Calculated properties

formula, symmetry, theory, incompressibility [GPa]
Sr2CoO3, "Immm, no. 71", CHGNet 0.3.0 (machine-learned potential), 68